crystal	case	theory	remark	result
the reaction O2* → 2 O* on Rh(211) precovered with 5.6 Cl per nm²	1.07 nm² cell	harmonic transition-state theory on RPBE//rev-vdW-DF2	an adsorbed state may be short-lived; the saddle is mainly another motion than the bond's breaking	log10 of the forward rate constant in s⁻¹ at 200 °C 10.0; log10 of the forward rate constant in s⁻¹ at 300 °C 10.5; log10 of the forward rate constant in s⁻¹ at 400 °C 10.9
AlHI$_2$* → AlHI* + I* on the Al-terminated NiAl(100) surface	-	harmonic transition-state theory on r2SCAN+rVV10//rev-vdW-DF2	the same calculation in rev-vdW-DF2 missed its lab check on barriers; the saddle has no imaginary mode on a rigid slab; an earlier saddle may be higher	log10 of the forward rate constant in s⁻¹ at 200 °C 12.5; log10 of the forward rate constant in s⁻¹ at 300 °C 12.5; log10 of the forward rate constant in s⁻¹ at 400 °C 12.5; 300 °C reverse rate constant per site at unit coverages, log10(k/s⁻¹) 8.4; log10 of the reactive sticking probability at 300 °C 0.0